Simulation summary

Sr2Te7O16 (P1)
functional: DFT (r2SCAN)
calculated energy band gap: 2.9 eV

orthorhombic MnTi2O6 (Pnnm)
functional: DFT (r2SCAN)
calculated energy band gap: 1.6 eV

AgTaO3 (R-3c)
functional: hybrid DFT (HSE06)
calculated energy band gap: 3.4 eV

trigonal Sb2Se3 (P-3m1)
functional: hybrid DFT (HSE06)
calculated energy band gap: 0.4 eV
observed: Sb2Se3 (phase not stated): band gap = 1.2 eV (direct, approximate value)